[r2SCAN molecular dynamics] Al2O3, Al PKA, α-Al2O3 structure type, 6 coordinating O atoms, supercell of 190 atoms at 0 K, launched along [0.22 -0.47 0.25 1] with 39.1 eV of kinetic energy, 41° from the vector to a coordinating atom, Al atom 2.6 Å ahead lying 0.7 Å off the recoil line, individual trajectory: t(E_pot,max) = 45.2 fs, recoil atom displacement at peak potential energy = 1.81 Å, Al–Al distance of closest approach in the simulation cell = 1.49 Å, minimum Al–O distance reached in the cell = 1.37 Å, O–O distance of closest approach in the simulation cell = 2.08 Å